When MnCaOSe (#36) is calculated with r²SCAN, the number of electrons in occupied 3d states per Mn atom is 5.3, the manganese 3d band centre (filled states only, valence band top at zero) is -2.14 eV, the number of electrons in occupied 2p states per O atom is 5.3, the oxygen 2p band centre (filled states only, valence band top at zero) is -3.68 eV, the number of electrons in occupied 4p states per Se atom is 5.3 and the selenium 4p band centre (filled states only, valence band top at zero) is -2.42 eV.